Simulation summary

Q: What does r2SCAN on HSE06 geometries give for Zr on Al's site next to a vacancy of Al in wurtzite AlN (P63mc) (charge -1, spin 1/2, about C1 symmetry, nucleus: N with 3 Al at 1.87 to 1.89 Å, with the most spin)?
A: The ¹⁴N NQCC is 5.15 MHz and the local spin population from Voronoi analysis is 0.782 electrons.